DFT results

HF₂⁻-induced rupture of the Si–Si bond in the model silicon cluster SiH₃-SiH₃ in water, associative pathway, 3 additional explicit waters, etchant concentration 1 mol/L / r²SCAN-D4/SMD//B3LYP-D4 (remark: this method missed its lab check; in ωB97M-V/SMD it lies below a neighboring minimum, so is no barrier from that side) / Gibbs free energy of TS3 (Si–F bond formation with H transfer) relative to the separated reactants at 25 °C 88.2 kJ/mol / ΔG(TS4) vs. separated reactants (2 H transfers, 25 °C) 77.8 kJ/mol